DFT results

formula, space group, system, method, result
K₂MgH₃F, Immm, -, r²SCAN+D4, lowest Γ-point phonon frequency excluding acoustic modes (imaginary reported as negative) 114.9 1/cm; average high-frequency dielectric constant 2.627; n∞ (orientational average) 1.621
YSc₂Ga₂N₅, I4/mmm, cell parameters taken from YSc₂In₂N₅, r2SCAN, density of states within about 0.2 eV of the Fermi energy 0.028 states/eV per atom
AuCu3-type YTl3, Pm-3m, -, LDA, density of states within about 0.2 eV of the Fermi energy 0.483 states/eV per atom; mean Fermi velocity ⟨vF⟩ 7.061 10⁵ m/s
KLaS₂ (potassium lanthanum sulfide), P6₃/mmc, -, PBEsol, orientationally averaged effective hole mass (harmonic average) 1.508 m_0; arithmetic mean of the Voigt and Reuss shear moduli 22.59 GPa; VRH Young's modulus 56.99 GPa; stiffness matrix element C11 81.31 GPa; stiffness matrix element C12 27.96 GPa